First-principles data

[HSE] h-BN (P63/mmc, No. 194), boron–boron complex (B_N–B_N), at the measured lattice, charge +1, spin 1/2, about Cs symmetry, nucleus: B with 2 N at 1.44 to 1.45 Å and 1 B at 1.79 Å, 1.79 Å from the atom with the most spin, mean of 2 alike (remark: in a test radical the isotropic part was over 25% off the all-electron value): principal ¹¹B hyperfine coupling constant of smallest magnitude = -7.45 MHz, ¹¹B principal hyperfine component A_2 (intermediate in magnitude) = -8.90 MHz, ¹¹B hyperfine tensor eigenvalue of largest magnitude = -9.65 MHz, core-polarization correction to the ¹¹B Fermi-contact hyperfine coupling = 0.27 MHz